compound	case	functional	remark	result
wurtzite ZnO containing 8.33 at.% strontium relative to total cations	stress-free, one quasi-random Zn44Sr4O48 cell	r2SCAN	not checked against measurements	electromechanical coupling kt² 9.2 %
clean Ti(0001)	etch step HF(g) → F (on 3 Ti) + H (on 3 Ti) (HF breaking its H-F bond), 1.19 nm² cell	r2SCAN+rVV10	not checked against measurements; no saddle was found; r2SCAN+rVV10's magnetism here may be an artefact	activation barrier (from the start of the path) 0.00 eV
[In(HO2)2(H2O)5]+ in water	capped octahedral, singlet, ligand bound by 2 O, protonated at O ×2; ligand, in any protonation state: peroxide	ωB97M-V/SMD//B3LYP-D4 with no outer waters	-	intrinsic atomic orbital charge on In 1.58 e; mean intrinsic atomic orbital charge per HO2 ligand -0.61 e; mean intrinsic atomic orbital charge per water ligand 0.13 e; intrinsic atomic orbital charge on the most positive H 0.438 e
Mg-doped Σ3 (112)[1-10] symmetric tilt grain boundary of fcc Rh	one solute atom per 0.71 nm²	r2SCAN	this method missed its lab check	segregation energy from a substitutional site in bulk Rh (negative if bound) (most stable site) -0.17 eV
amorphous In-Ga-Zn oxide (In:Ga:Zn = 2:3:1)	O atom (bonded to 2 Ga and 1 Zn at 1.82 to 2.00 Å), defect-free, quenched sample 2	LAK on r2SCAN geometries	such values missed their lab check; a learned potential made the glass	quadrupole coupling C_Q of ¹⁷O 6.04 MHz
amorphous HfO2 film surface with an areal OH density of 6.7/nm²	reaction [C4H4N]* + HfCp(NMe2)3 → NMe2* + [C4H4N]Hf(C5H5)(NMe2)2 (HfCp(NMe2)3 = (cyclopentadienyl)tris(dimethylamido)hafnium) at a full inhibitor layer of pyrrole (bound by pyrrole + OH* → C4H4N* + H2O; 3.3 per nm²), 1.19 nm² cell, gas at 10 Pa	transition-state theory on optB88-vdW//r2SCAN+rVV10	not checked against measurements; one patch of a glass that a learned potential made; with estimated vibrations	Arrhenius activation energy of desorption of the gaseous product (250 °C) 1.28 eV; log10 of the rate constant of desorption of the gaseous product in s⁻¹ (250 °C) 8.8
gas-phase reaction [GeH2]2 → 2 GeH2	-	r2SCAN-D4//PBE0-D3(BJ)	not checked against measurements	dissociation enthalpy at 298 K 214.1 kJ/mol
Ag in place of one Pt atom 4.6 Å below the Pt(111) surface	-	BEEF-vdW on rescaled rev-vdW-DF2 geometries	the same calculation in rev-vdW-DF2 missed its lab check on pure metals	substitution energy (Ag taken from solid Ag, Pt returned to solid Pt) 0.12 eV
CuAu-I ordered In0.5Ga0.5As	interstitial Zn atom, an ordered alloy, in the lowest form on its migration path	HSE06	a rival form or path lies close; not checked against measurements	lowest principal value of the elastic dipole (positive if it expands the crystal) (charge +2, Fermi level at the valence band top) 5.0 eV; middle principal value of the elastic dipole (positive if it expands the crystal) (charge +2, Fermi level at the valence band top) 9.4 eV; highest principal value of the elastic dipole (positive if it expands the crystal) (charge +2, Fermi level at the valence band top) 9.4 eV
bare a-InGaZnO4	Cl atom (bonded to Zr, and to In of the surface) of intact adsorbed ZrCl4, coverage 0.86 per nm²	r2SCAN ΔSCF on r2SCAN+rVV10 geometries	not checked against measurements; one small patch, and a learned potential made the glass	core-level Cl 2p3/2 binding-energy shift (relative to Cl bonded to Zr in gaseous ZrCl4) -1.24 eV; initial-state part of the Cl 2p3/2 shift (relative to Cl bonded to Zr in gaseous ZrCl4) 0.02 eV; final-state (screening) part of the Cl 2p3/2 shift (relative to Cl bonded to Zr in gaseous ZrCl4) -1.26 eV
gas-phase reaction AsF3 + H2O → AsF2(OH) + HF	-	transition-state theory on ωB97M(2)//PBE0-D3(BJ)	not checked against measurements; the barrier from the reactants' complex may be much higher	log10 of the rate per molecule in s⁻¹ under 100 Pa of the co-reactant (200 °C) -6.1; log10 of the rate per molecule in s⁻¹ under 100 Pa of the co-reactant (300 °C) -4.5; log10 of the rate per molecule in s⁻¹ under 100 Pa of the co-reactant (400 °C) -3.4
bare NiSi(010), in the setting Pnma, whose b is the shortest axis	surface Ni atom (bonded to 4 Si, and to Cl of the adsorbate; 0.2 Å above the adsorbate-free surface's top heavy atom; one of 2 alike) beside intact adsorbed SiH2Cl2, coverage 0.89 per nm²	RPBE ΔSCF on r2SCAN+rVV10 geometries	its lab check passed, but had no case like this; the thin slab distorts; the surface is metastable, as it has a lower form; at best metastable, as a reacted form is lower	core-level Ni 2p3/2 binding-energy shift (relative to the substrate's own line) -0.85 eV